At the DFT-r2SCAN level, an O atom (neighbours Zn at 1.95 Å (which has 4 O), Zn at 1.97 Å (4 O), In at 2.10 Å (6 O), In at 2.38 Å (6 O); 2.36 Å from the defect) at interstitial H (charge 0; as H on metal; nearest metals Zn at 1.7 Å, Zn at 1.8 Å, In at 3.0 Å, In at 3.1 Å and Zn at 3.2 Å) in amorphous In-Zn mixed oxide with a molar In-to-Zn ratio of 1:1 (remark: a learned potential made the glass; the structure isn't a minimum in HSE06; this form is never the stable one in HSE06) shows a ¹⁷O a$_{iso}$ of -36.0 MHz, a smallest-magnitude ¹⁷O A-tensor principal component of -13.0 MHz, an intermediate-magnitude principal value of the ¹⁷O hyperfine tensor of -13.1 MHz and a principal ¹⁷O HFCC (largest in magnitude) of -81.9 MHz.

According to B2GP-PLYP-D3(BJ)//ωB97X-D3(BJ), gaseous TaF3(OH) (name: trifluoro(hydroxo)tantalum) (remark: not checked against measurements) has a vertical ionization potential of 8.39 eV, an adiabatic IE of 6.93 eV, a vertical electron affinity (VEA) of 0.80 eV, an AEA of 1.52 eV and an anion VDE of 2.17 eV.

According to HSE06 ΔSCF on r2SCAN+rVV10 geometries, a surface O atom (bonded to Ga, and to Mo of the adsorbate; 0.3 Å above the adsorbate-free surface's top heavy atom) beside the adsorbed product of the step O-MoO2Cl* + H2O → O-MoO2(OH)* + HCl (earlier: MoO2Cl2 binds at O-H and loses Cl as HCl) on am-InGaZnO$_4$ with a surface OH concentration of 6.9 per nm² (adsorbed at an areal density of 0.86/nm²) (remark: its lab check passed, but had no case like this; one small patch, and a learned potential made the glass; the surface is metastable, as it has a lower form; the product may have lower forms) has an E$_B$(O 1s) (adsorbate-free surface E$_{vac}$ = 0, calibrated to one experimental line) of 536.59 eV and an E$_B$(O 1s) − E$_B$(substrate O 1s) of 2.05 eV.

According to RPBE//rev-vdW-DF2, adsorbed AlF on Al-terminated Al$_3$Ta(110) (remark: the same calculation in rev-vdW-DF2 missed its lab check on binding energies) has an adsorption free energy in the harmonic approximation at 200 °C and 10 Pa of -0.07 eV, an adsorption free energy in the harmonic approximation at 300 °C and 10 Pa of 0.15 eV and an adsorption free energy in the harmonic approximation at 400 °C and 10 Pa of 0.37 eV.

At the HSE06//r2SCAN+rVV10 level, (111)-oriented bixbyite-phase In$_2$O$_3$ with HCl adsorbed on its previously bare surface at an areal density of 5.1 nm⁻² (surface area of 1.78 nm² per cell) (remark: a rebuilt layer, which a real surface needn't reach) shows an E$_{vac}$(modified) − E$_{vac}$(unmodified), each relative to the potential deep in the slab of 0.63 eV.

At the DFT-PBEsol level, Si substituting for Ti at the metastable form of the coincidence interface of C54 TiSi2(001) with N-terminated wurtzite AlN(000-1) (antisite coverage of one per 0.79 nm², surface unit cells matched 4:9, relative rotation 0.1°, 2.5% and 1.9% strain on AlN, a < b < c setting) (remark: not checked against measurements; an idealized interface, with no sites tried inside the AlN; the clean interface may be only metastable; the antisite atom relaxes over 1 Å off that site) shows a lowest segregation energy, referenced to a substitutional site in bulk TiSi$_2$ (negative values favour segregation) of -3.25 eV.

According to r2SCAN+rVV10, monoclinic (P21/c) HfO2 with La on 12.5% of the cation sites, Ti on 6.25% of the cation sites and compensating vacancies on 3.12% of the O sites (stress-free, one quasi-random Hf26La4Ti2O62 cell) has a mean BEC of La of 4.29 e, a mean BEC of Hf of 5.13 e, a mean BEC of Ti of 5.02 e and a mean BEC of O of -2.59 e.

At the PBEsol on rescaled r2SCAN geometries level, an additional O atom in a-W$_2$C (in one cell, at the most stable site, with nearby atoms W 2.12, W 2.17, W 2.18, W 2.18, W 2.23 Å away, without zero-point energy) (remark: not checked against measurements; a learned potential made the glass) shows a solution energy per atom at the most stable site relative to triplet O$_2$ gas of -2.40 eV.

At the r2SCAN+rVV10 on r2SCAN geometries level, an extra Tl atom in hydrogenated amorphous silicon carbonitride (SiCN:H) with 39% H (mean over cells' lowest sites) (remark: not checked against measurements; the glass is a bond-switching model) shows a donor level (0/1+) above E$_v$ of 2.32 eV.

At the ωB97M-V/SMD//B3LYP-D4 with no outer waters level, the aqueous [Co(NH$_3$)$_6$]²⁺ ion (S = 3/2 state in an octahedral environment) shows a Co–NH3 Wiberg bond index of 0.18.

At the PBE0-D3(BJ)/SMD//B3LYP-D4 level, the cleavage of the Al–Sb bond by HCl in water for the Al(OH)$_2$(H$_2$O)-SbH$_2$ cluster model of AlSb (1 M pre-complexed etchant, +3 explicit H2O, new metal-ligand bond forms first) (remark: this method missed its lab check; includes the metal's uptake of water; the metal may hold too few waters) shows a free energy of the product complex with respect to the isolated reactants at 25 °C of -82.3 kJ/mol.

At the transition-state theory on ωB97M-V//r2SCAN+rVV10 with a CCSD(T) cluster correction level, the reaction BCl3(g) + H* → BCl2* + HCl(g) (exchange with a surface group; the two bonds swap partners) at a surface Ge atom next to Si on H-covered Si(001)-2×1 (2.36 nm² cell) (remark: not checked against measurements) shows a log₁₀ of the first-order rate constant for reaction from the adsorbed state, in s⁻¹, at 800 °C of 5.1.

According to transition-state theory on r2SCAN-D4//PBE0-D3(BJ) with Lindemann falloff, the gas-phase reaction AlH(N(CH3)2)2 → AlH2(N(CH3)2) + CH3NCH2 (remark: the same calculation in ωB97M-V missed its lab check on main-group rates; the saddle lies below the separated products) has a lg(k/s⁻¹) at 300 °C in 100 Pa of N$_2$ of -1.6.

According to DFT-r2SCAN, a Ga atom (bonded to 5 O; 3.73 Å from the defect) at interstitial H (charge +1; as a hydroxyl; nearest metals Zn at 2.2 Å, Zn at 2.5 Å, Zn at 2.5 Å, In at 2.7 Å and Zn at 3.1 Å) in amorphous In-Ga-Zn oxide (In:Ga:Zn = 1:1:2) (remark: such values missed their lab check; a learned potential made the glass; the sign means little, as η is near 1) has a ⁷¹Ga NMR quadrupolar coupling parameter C_Q of -18.6 MHz and an asymmetry parameter η of the electric field gradient tensor of 0.94.

According to DD-r2SCAN, O-site N (NO) in monoclinic Ga$_2$O$_3$ (O site, CN = 3 (Ga), d$_{avg}$ = 1.91 Å, M = 1 μB (q = +2), 0 μB (q = +1), metastable at q = +1) (remark: such values missed their lab check) has a lattice relaxation energy in charge state +2, starting from the relaxed structure of charge state +1 of 2.02 eV, a S (q = +2, from the q = +1 geometry) of 64, a ħω_eff, charge state q = +2, along the +2/+1 configuration coordinate of 29 meV, a lattice relaxation energy in charge state +1, starting from the relaxed structure of charge state +2 of 1.66 eV, a S (q = +1, from the q = +2 geometry) of 53 and a ħω_eff, charge state q = +1, along the +2/+1 configuration coordinate of 28 meV.

At the ωB97M-V//r2SCAN+rVV10 level, Mo(NMe2)4 adsorbed on dried amorphous SiO2, with strained, exposed Si and 1.4 free OH per nm² (coverage 0.69 per nm², reacted: split into MoC6H18N3 (on O) and C2H6N (on Si), 1 Mo-N bond opened) (remark: the same calculation in r2SCAN+rVV10 missed its lab check; one small patch, and a learned potential made the glass; the surface is metastable, as it has a lower form; other products may be lower) shows a reactive adsorption energy from the gas (negative if exothermic) of -2.64 eV.

According to r2SCAN+rVV10, zinc blende Al0.67Sc0.33N with Ti on 2.08% of the cation sites and C on 2.08% of the anion sites (stress-free, one quasi-random Al31Sc16TiCN47 cell) (remark: not checked against measurements) has a total energy difference with respect to the wurtzite phase of 107.8 meV per formula unit.

According to r2SCAN-D4//ωB97X-D3(BJ), the gas-phase dissociation MoO2Br → MoOBr + O (remark: not checked against measurements) has a bond dissociation energy D_0 of 6.47 eV.

At the rev-vdW-DF2//r2SCAN+rVV10 level, the reaction EtOH → C2H5O* + H* (by C-H scission; EtOH = ethanol) on bare Co(0001) slab (A = 0.84 nm² per cell) (remark: r2SCAN+rVV10 missed its lab check on barriers) shows an activation energy from the adsorbed state of 0.84 eV and a transition-state energy referenced to the reactants at infinite separation of 0.21 eV.

At the ωB97M-V//ωB97X-D3(BJ) level, the protonolysis reaction NiCl$_2$(g) + HCOOH(g) → Ni(HCOO)Cl(g) + HCl(g) (remark: this method missed its lab check on transition metals' reaction enthalpies) shows an enthalpy of reaction at 298 K of 0.9 kJ/mol, a ΔG$_{rxn}$ (100 °C, 1 bar) of 0.8 kJ/mol, a ΔG$_{rxn}$ (200 °C, 1 bar) of 0.7 kJ/mol, a ΔG$_{rxn}$ (300 °C, 1 bar) of 0.5 kJ/mol and a ΔG$_{rxn}$ (400 °C, 1 bar) of 0.3 kJ/mol.

According to r2SCAN+rVV10, the etch step (*Si)2SiCl2 → the surface without it + SiCl2(g) (SiCl2 leaving; once the site has reacted with 1 HCl) on Si(111) covered by 1 ML Cl (one per top Si atom) (surface area of 1.15 nm² per cell) (remark: not checked against measurements; includes the strain of a crowded layer) has a surface reaction energy before product desorption of 1.79 eV.

At the r2SCAN-D4//ωB97X-D3(BJ) level, the appearance of F⁺ from gaseous C$_6$F$_{12}$O under electron impact (co-products: CF$_3$CFC(O)CF(CF$_3$)$_2$ + 2 e⁻) (parent molecule: perfluoro(2-methyl-3-pentanone)) shows a 0 K thermochemical limit for the reaction of 21.84 eV.

According to DFT-r2SCAN, antipolar o-Hf$_{0.5}$Zr$_{0.5}$O$_2$ (Pbca) with 12.5% of cation sites occupied by Y and 12.5% by Nb (relaxed lattice parameters and positions (zero stress), one Hf$_{12}$Zr$_{12}$Y$_4$Nb$_4$O$_{64}$ SQS, no configurational averaging) (remark: not checked against measurements) has a total energy difference with respect to the polar Pca2_1 polymorph of -8.2 meV per formula unit.

At the dielectric-dependent range-separated hybrid r2SCAN level, a vacancy of Se beside a vacancy of Se in the same plane in free-standing monolayer 1T-PtSe2 (remark: an unsure charge correction; such values missed their lab check) shows a double donor level (1+/2+) above E$_v$ of -0.05 eV, a double donor level (1+/2+) below E$_c$ of 2.53 eV and a position of the +2/+1 defect transition level relative to E$_{vac}$ of -6.50 eV.